formula; case; method; result
CH2 surface species on a NiSi2(111) slab with silicon termination; -; rev-vdW-DF2; "shortest C-Si distance (adsorbate C, surface Si) 1.82 angstrom; shortest C-Ni distance (adsorbate C, surface Ni) 2.12 angstrom; d(C–H) in the adsorbate 1.10 angstrom"
CH3CH/MoSi2(10-11) (hexagonal phase, Si termination); -; rev-vdW-DF2; "shortest C-Si distance (adsorbate C, surface Si) 1.90 angstrom; d(C–H) in the adsorbate 1.10 angstrom; C–C bond length in the adsorbate 1.52 angstrom"
NiCp2 adsorbed on Ni/Si-terminated NiSi(111) precovered with 1.9 (Cp) per nm²; 1.54 nm² cell; rev-vdW-DF2; "shortest C-Si distance (adsorbate C, surface Si) 1.97 angstrom; r_max(Ni–C), adsorbate-internal bonds 2.14 angstrom; maximum C–C bond distance in the adsorbate 1.55 angstrom"
SiC surface species on a NbSi2(10-12) slab with silicon termination; -; rev-vdW-DF2; "shortest C-Si distance (adsorbate C, surface Si) 1.87 angstrom; shortest C-Nb distance (adsorbate C, surface Nb) 2.30 angstrom; nearest-neighbour distance from adsorbate Si to surface Si 2.44 angstrom; shortest Si-Nb distance (adsorbate Si, surface Nb) 2.61 angstrom; d(C–Si) in the adsorbate 1.86 angstrom"
CH2NCH2/t-WSi2(112) (Si-terminated); -; rev-vdW-DF2; "shortest C-Si distance (adsorbate C, surface Si) 1.95 angstrom; shortest N-Si distance (adsorbate N, surface Si) 1.76 angstrom; d(C–H) in the adsorbate 1.10 angstrom; d(C–N) in the adsorbate 1.47 angstrom"
CH3CHCH adsorbed on Si/Ti-terminated C54-TiSi2(131) (axes a < b < c); -; rev-vdW-DF2; "shortest C-Si distance (adsorbate C, surface Si) 1.87 angstrom; shortest C-Ti distance (adsorbate C, surface Ti) 2.23 angstrom; shortest H-Ti distance (adsorbate H, surface Ti) 2.00 angstrom; r_max(C–H), adsorbate-internal bonds 1.16 angstrom; maximum C–C bond distance in the adsorbate 1.48 angstrom"
adsorbed CH3CCH on the Si-terminated (011) facet of PtSi (axes chosen so that b < a < c); -; rev-vdW-DF2; "shortest C-Si distance (adsorbate C, surface Si) 1.90 angstrom; d(C–H) in the adsorbate 1.10 angstrom; maximum C–C bond distance in the adsorbate 1.50 angstrom"
CH2CCCCH* on Co/Si-terminated CoSi2(110); -; rev-vdW-DF2; "shortest C-Si distance (adsorbate C, surface Si) 1.87 angstrom; shortest C-Co distance (adsorbate C, surface Co) 1.97 angstrom; d(C–H) in the adsorbate 1.09 angstrom; maximum C–C bond distance in the adsorbate 1.48 angstrom"
cyclic CH2CHCHCHCHCH adsorbed on Si-terminated Mo5Si3(110); -; rev-vdW-DF2; "shortest C-Si distance (adsorbate C, surface Si) 1.95 angstrom; shortest C-Mo distance (adsorbate C, surface Mo) 2.31 angstrom; shortest H-Mo distance (adsorbate H, surface Mo) 2.13 angstrom; maximum C–C bond distance in the adsorbate 1.56 angstrom; d(C–H) in the adsorbate 1.14 angstrom"